formula	symmetry	theory	result
Sc2ZrAg6	C2/m	r2SCAN	ε_2^inter(3 eV) 9.9; ε_2^inter(5 eV) 8.1
C36H26N8	P-1	r²SCAN+rVV10	computed band-gap energy 1.97 eV
WRh2Pt	I4/mmm	r2SCAN	DOS at E_F 0.75 per eV per atom
Ba3NF3	P21/m	r2SCAN	nearest-neighbour Ba–F distance 2.58 Å; nearest-neighbour Ba–N distance 2.73 Å